Computed values

When MgV2O6 (space group C2/m, monoclinic) (temperature: 300) is calculated with Boltzmann equation in PET-MAD, on a structure that the potential relaxed and DFT didn't, the Tr(κ_L)/3 at 300 K (BTE, ML interatomic potential) is 4.53 W/(m·K), the phonon thermal conductivity in the direction of highest conductivity at 300 K from Boltzmann transport calculations with an ML potential is 6.14 W/(m·K), the phonon thermal conductivity κ_ph in the direction where it is lowest, from the Boltzmann equation with an ML potential at 300 K is 3.11 W/(m·K), the highest-to-lowest directional ratio of lattice thermal conductivity κ_l at 300 K obtained by solving the BTE with a machine learning potential (MLP) is 1.98, the average lattice thermal conductivity without isotope scattering at 300 K from the Boltzmann transport equation with a machine-learned interatomic potential is 4.54 W/(m·K) and the average phonon linewidth as a percentage of frequency at 300 K from a BTE calculation with a machine learning potential (MLP) is 3.86 %.
When CsZnAl2As3 (space group P42/mmc, tetragonal) (temperature: 300) is calculated with Boltzmann equation in PET-MAD, on a structure that the potential relaxed and DFT didn't, the Tr(κ_L)/3 at 300 K (BTE, ML interatomic potential) is 5.77 W/(m·K), the phonon thermal conductivity in the direction of highest conductivity at 300 K from Boltzmann transport calculations with an ML potential is 6.03 W/(m·K), the phonon thermal conductivity κ_ph in the direction where it is lowest, from the Boltzmann equation with an ML potential at 300 K is 5.64 W/(m·K), the highest-to-lowest directional ratio of lattice thermal conductivity κ_l at 300 K obtained by solving the BTE with a machine learning potential (MLP) is 1.07, the average lattice thermal conductivity without isotope scattering at 300 K from the Boltzmann transport equation with a machine-learned interatomic potential is 5.81 W/(m·K) and the average phonon linewidth as a percentage of frequency at 300 K from a BTE calculation with a machine learning potential (MLP) is 1.05 %.